Calculations on the gas-phase reaction VI3 → VI2 + I with a collision-limit estimate on ωB97M(2)//PBE0-D3(BJ) (remark: not checked against measurements) yield an upper bound on log10(k∞/s⁻¹) at 200 °C of -7.4, an upper bound on log10(k∞/s⁻¹) at 300 °C of -3.3 and an upper bound on log10(k∞/s⁻¹) at 400 °C of -0.5.
With a collision-limit estimate on CCSD(T)//PBE0-D3(BJ), we obtain for the gas-phase reaction Ga(tfac) → Ga + tfac (tfac: trifluoroacetylacetonato) (remark: not checked against measurements) an upper bound on log10(k∞/s⁻¹) at 200 °C of -29.6, an upper bound on log10(k∞/s⁻¹) at 300 °C of -21.5 and an upper bound on log10(k∞/s⁻¹) at 400 °C of -15.7.
With a collision-limit estimate on PBE0-D3(BJ), we obtain for the gas-phase reaction BiH2(hmds) → BiH2 + hmds (hmds: bis(trimethylsilyl)amido) (remark: not checked against measurements) an upper bound on log10(k∞/s⁻¹) at 200 °C of -5.9, an upper bound on log10(k∞/s⁻¹) at 300 °C of -1.5 and an upper bound on log10(k∞/s⁻¹) at 400 °C of 1.6.
Calculations on the gas-phase reaction SiMe(OH)3 → SiMe(OH)2 + OH with a collision-limit estimate on ωB97M-V//PBE0-D3(BJ) (remark: not checked against measurements) yield an upper bound on log10(k∞/s⁻¹) at 200 °C of -44.6, an upper bound on log10(k∞/s⁻¹) at 300 °C of -33.6 and an upper bound on log10(k∞/s⁻¹) at 400 °C of -25.9.
Calculations on the gas-phase reaction Ir(hfac)(chd) → Ir(hfac) + chd (chd: 1,3-cyclohexadiene, hfac: hexafluoroacetylacetonato) with a collision-limit estimate on PBE0-D3(BJ) (remark: not checked against measurements) yield an upper bound on log10(k∞/s⁻¹) at 200 °C of -26.1, an upper bound on log10(k∞/s⁻¹) at 300 °C of -18.0 and an upper bound on log10(k∞/s⁻¹) at 400 °C of -12.3.
Calculations on the gas-phase reaction Hf(NMe2)3(OH) → Hf(NMe2)3 + OH with a collision-limit estimate on ωB97M(2)//PBE0-D3(BJ) (remark: not checked against measurements) yield an upper bound on log10(k∞/s⁻¹) at 200 °C of -44.4, an upper bound on log10(k∞/s⁻¹) at 300 °C of -33.8 and an upper bound on log10(k∞/s⁻¹) at 400 °C of -26.3.
Calculations on the gas-phase reaction [Zn(NH2)2]2 → 2 Zn(NH2)2 with a collision-limit estimate on ωB97M(2)//PBE0-D3(BJ) (remark: not checked against measurements) yield an upper bound on log10(k∞/s⁻¹) at 200 °C of 3.3, an upper bound on log10(k∞/s⁻¹) at 300 °C of 6.1 and an upper bound on log10(k∞/s⁻¹) at 400 °C of 8.0.
With a collision-limit estimate on ωB97M-V//PBE0-D3(BJ), we obtain for the gas-phase reaction Cu(hfac)2 → Cu(hfac) + hfac (hfac: hexafluoroacetylacetonato) (remark: not checked against measurements) an upper bound on log10(k∞/s⁻¹) at 200 °C of -12.3, an upper bound on log10(k∞/s⁻¹) at 300 °C of -6.3 and an upper bound on log10(k∞/s⁻¹) at 400 °C of -2.2.